DFT results

With DFT-r2SCAN, we obtain for the (110) surface plane of tungsten nickel boride (WNiB2) (space group Pmma) (spin polarisation off) a specific surface energy of 2.46 J/m2.
Calculations on the (0001) surface of hexagonal La2O3 (space group P-3m1) with DFT-r2SCAN yield a specific surface energy of 0.80 J/m2.
Calculations on the (110) surface of rock-salt SnTe (space group Fm-3m) with r2SCAN+rVV10 yield a specific surface energy of 0.41 J/m2.
Calculations on the (210) AlNb12SiSb2 surface (space group Fm-3) with DFT-PBEsol yield a specific surface energy of 2.19 J/m2.
Calculations on the (001) Sn6As2P3S surface (space group Cmmm) with DFT-r2SCAN yield a specific surface energy of 0.40 J/m2.
With DFT-r2SCAN, we obtain for the (221) Nb6GeSb surface (space group Pm-3) a specific surface energy of 2.03 J/m2.
With DFT-r2SCAN, we obtain for the (110) 3C-GaP surface a specific surface energy of 0.91 J/m2. In experiments on it, the surface energy is 1.9 J/m² (zinc-blende, (110) face).
Calculations on the (10-10) surface of LaCuCd (space group P-62m) with DFT-PBEsol yield a specific surface energy of 1.11 J/m2.